Computed values

Formula  Case  Method  Remark  Bond dissociation energy at 0 K [eV]
gas-phase dissociation Ti(OMe)2 → Ti(OMe) + OCH3  -  CCSD(T)//ωB97X-D3(BJ)  not checked against measurements; a ground state's spin is unsure  5.27
gas-phase dissociation SnH(NMe2)2 → Sn(NMe2)2 + H  -  PBE0-D3(BJ)//ωB97X-D3(BJ)  not checked against measurements  1.19
gas-phase dissociation IrCp(CNMe) → IrCp + CNMe  CNMe: methyl isocyanide  ωB97M-V//ωB97X-D3(BJ)  not checked against measurements; far from the other functionals; a ground state's spin is unsure  2.78
gas-phase dissociation RuCp(allyl)(CO) → Ru(allyl)(CO) + Cp  -  PBE0-D3(BJ)//ωB97X-D3(BJ)  not checked against measurements  4.20
gas-phase dissociation RhCp(CO)(CNMe) → RhCp(CO) + CNMe  CNMe: methyl isocyanide  r²SCAN-D4//ωB97X-D3(BJ)  not checked against measurements; a ground state's spin is unsure  2.60
the gas-phase dissociation SbH2(NH2) → SbH2 + NH2  -  B2GP-PLYP-D3(BJ)//ωB97X-D3(BJ)  not checked against measurements  2.51
cleavage of the CF–CH bond in gas-phase C2HF  parent molecule: fluoroacetylene  r²SCAN-D4//ωB97X-D3(BJ)  not checked against measurements  7.58
the gas-phase dissociation InMe(hfac) → In(hfac) + CH3  hfac: hexafluoroacetylacetonato  PBE0-D3(BJ)//ωB97X-D3(BJ)  not checked against measurements  0.68
gas-phase dissociation pyrrole → C4H4N (SMILES C1=C[N]C=C1) + H  -  r²SCAN-D4//ωB97X-D3(BJ)  not checked against measurements  3.91
gas-phase dissociation GeH3(vinyl) → GeH2(vinyl) + H  -  PBE0-D3(BJ)//ωB97X-D3(BJ)  not checked against measurements  3.37
the gas-phase dissociation GeMe(OMe)3 → GeMe(OMe)2 + OCH3  -  ωB97M-V//ωB97X-D3(BJ)  not checked against measurements  3.91
cleavage of the FeH(CO)4–H bond in gas-phase FeH2(CO)4  -  ωB97M-V//ωB97X-D3(BJ)  not checked against measurements  2.76